DFT results

With hybrid DFT (HSE06), we obtain for tetragonal Na2LiSbSe4 [I-4] a calculated smallest direct gap of 2.483 eV.

With HISS, we obtain for tetragonal CsKPdH2 [I4mm] a calculated smallest direct gap of 2.276 eV.